Computed values

[transition-state theory on RPBE with r²SCAN+rVV10's prefactor] isolated Ru adatom on Mo(110) whose top layer contains Cu at a fraction of 1/4 (remark: not checked against measurements; the added element's arrangement is assumed): jump rate per path along the easiest diffusion direction at 25 °C = 1.2e-05 s⁻¹, jump rate per path along the easiest diffusion direction at 100 °C = 0.033 s⁻¹, jump rate per path along the easiest diffusion direction at 250 °C = 290 s⁻¹, jump rate per path along the easiest diffusion direction at 400 °C = 43000 s⁻¹
[transition-state theory on r²SCAN+rVV10] single H atom adsorbed on W(110) (remark: this method missed its lab check on barriers): jump rate per path along the easiest diffusion direction at 25 °C = 2.6e+11 s⁻¹, jump rate per path along the easiest diffusion direction at 100 °C = 5.8e+11 s⁻¹
[transition-state theory on RPBE] Mo adatom on bare ZrN(100) (remark: the same calculation in r2SCAN+rVV10 missed its lab check on barriers; the program warned about an electronic state; the prefactor is assumed, and may be tenfold off): jump rate per path along the easiest diffusion direction at 25 °C = 3e-10 s⁻¹, jump rate per path along the easiest diffusion direction at 100 °C = 1.2e-05 s⁻¹, jump rate per path along the easiest diffusion direction at 250 °C = 2.1 s⁻¹, jump rate per path along the easiest diffusion direction at 400 °C = 1800 s⁻¹
[transition-state theory on HSE06//r²SCAN+rVV10] C/α-Al₂O₃(0001) (single adatom, clean surface) (remark: the same calculation in r2SCAN+rVV10 missed its lab check on barriers; the prefactor is assumed, and may be tenfold off): jump rate per path along the easiest diffusion direction at 25 °C = 3.6e-12 s⁻¹, jump rate per path along the easiest diffusion direction at 100 °C = 3.3e-07 s⁻¹, jump rate per path along the easiest diffusion direction at 250 °C = 0.17 s⁻¹, jump rate per path along the easiest diffusion direction at 400 °C = 260 s⁻¹
[transition-state theory on PBEsol with r²SCAN+rVV10's prefactor] single In adatom on H-terminated Si(111) (one H per surface Si atom) (remark: the same calculation in r2SCAN+rVV10 missed its lab check on barriers; a lower site between the capping atoms may have been missed): jump rate per path along the easiest diffusion direction at 25 °C = 1.1e+10 s⁻¹, jump rate per path along the easiest diffusion direction at 100 °C = 2.7e+10 s⁻¹
[transition-state theory on r²SCAN+rVV10 with RPBE's prefactor] a single Ru adatom on Co(0001) with Ti in a quarter of its top layer (remark: not checked against measurements; the added element's arrangement is assumed): jump rate per path along the easiest diffusion direction at 25 °C = 250 s⁻¹, jump rate per path along the easiest diffusion direction at 100 °C = 26000 s⁻¹, jump rate per path along the easiest diffusion direction at 250 °C = 5e+06 s⁻¹, jump rate per path along the easiest diffusion direction at 400 °C = 9.4e+07 s⁻¹
[transition-state theory on HSE06//r²SCAN+rVV10 with r²SCAN+rVV10's prefactor] a single N adatom on monolayer MoS2 (remark: the same calculation in r2SCAN+rVV10 missed its lab check on barriers; the adatom is metastable, as it's lower once it enters or rearranges the surface): jump rate per path along the easiest diffusion direction at 25 °C = 1.1e-08 s⁻¹, jump rate per path along the easiest diffusion direction at 100 °C = 0.00015 s⁻¹, jump rate per path along the easiest diffusion direction at 250 °C = 7.6 s⁻¹, jump rate per path along the easiest diffusion direction at 400 °C = 3100 s⁻¹
[transition-state theory on PBEsol with r²SCAN+rVV10's prefactor] a single Ta adatom on Cu(100) (remark: the same calculation in r2SCAN+rVV10 missed its lab check on barriers; functionals disagree on its spin): jump rate per path along the easiest diffusion direction at 25 °C = 0.064 s⁻¹, jump rate per path along the easiest diffusion direction at 100 °C = 34 s⁻¹, jump rate per path along the easiest diffusion direction at 250 °C = 44000 s⁻¹, jump rate per path along the easiest diffusion direction at 400 °C = 2.3e+06 s⁻¹